Computed values

SrCaY4Ag4Au2 (Imm2) by DFT-r2SCAN -> mean distance from Sr to its 14 nearest neighbours 3.481 Å